At the r2SCAN level, Ba4PbSb2 (I-42d) shows a largest atomic moment of 0.68 μB, a magnetisation of 0.00 T, a size of the spin polarisation at Fermi level of 0.00 % and a lead of parallel spins over the best other order of -17 meV per magnetic atom.
At the r2SCAN level, tetragonal Lu5Ge3 (I4/mcm, #140) (remark: the magnetic order is undecided) shows a largest atomic moment of 0.10 μB, a magnetisation of 0.08 T and a size of the spin polarisation at Fermi level of 14 %.
At the r2SCAN level, LuThMn18Co20 (I4/m) shows a largest atomic moment of 3.26 μB, a magnetisation of 1.89 T, a size of the spin polarisation at Fermi level of 96 % and a lead of parallel spins over the best other order of 43 meV per magnetic atom.
At the HSE06+D3 level, rhombohedral Cd5MnO2H2Cl10 (R-3m, #166) shows a largest atomic moment of 4.51 μB and a magnetisation of 0.14 T.
According to HSE06, monoclinic CdIr5NiMgB2 (P2/m, #10) has a largest atomic moment of 1.13 μB and a magnetisation of 0.04 T.
According to r2SCAN, cubic copper(III) fluoride (Fd-3m, #227) has a largest atomic moment of 1.16 μB, a magnetisation of 0.00 T and a lead of parallel spins over the best other order of -111 meV per magnetic atom.
At the HSEsol level, cubic RhIn8Ag7Cs16Cl48 (Fm-3m, #225) (remark: the magnetic order is undecided) shows a largest atomic moment of 1.58 μB and a magnetisation of 0.01 T.
At the r2SCAN level, FeCo3C2 (Pm) shows a largest atomic moment of 2.21 μB, a magnetisation of 0.00 T, a size of the spin polarisation at Fermi level of 0.00 % and a lead of parallel spins over the best other order of -10 meV per magnetic atom.
According to r²SCAN+rVV10, orthorhombic Al2In12MnMgLiAs16 (Fmm2, #42) (remark: the magnetic order is undecided) has a largest atomic moment of 4.00 μB, a magnetisation of 0.05 T and a size of the spin polarisation at Fermi level of 85 %.
At the r²SCAN+U+rVV10 level, triclinic Mo3NiF20 (P-1, #2) (remark: the magnetic order is undecided) shows a largest atomic moment of 1.74 μB, a magnetisation of 0.07 T and a lead of parallel spins over the best other order of -1 meV per magnetic atom.
At the r²SCAN+U+rVV10 level, YMoO3 (Pnma) shows a largest atomic moment of 1.66 μB, a magnetisation of 0.00 T and a lead of parallel spins over the best other order of -64 meV per magnetic atom.
According to r2SCAN, monoclinic Au4Ir15Ni8 (C2/m, #12) (remark: the magnetic order is undecided) has a largest atomic moment of 0.78 μB, a magnetisation of 0.20 T, a size of the spin polarisation at Fermi level of 27 % and a lead of parallel spins over the best other order of 0.0 meV per magnetic atom.